- atomic P overlayer on θ-CuAl<sub>2</sub>(101), Al/Cu-terminated, surface cell area 1.41 nm²: RPBE//rev-vdW-DF2 (remark: not checked against measurements; the surface itself rearranges; at best metastable in rev-vdW-DF2; may be far too high, as forms that rebuild the surface were set aside) mean formation energy per adsorbate (14.9 per nm², against PH3(g) and H2(g)) -0.01 eV
- an adlayer of Cp on Rh(100), 1.16 nm² cell: optB88-vdW//rev-vdW-DF2 (remark: not checked against measurements; a forced packing, past saturation) mean formation energy per adsorbate (4.3 per nm², against CH4(g) and H2(g)) 4.50 eV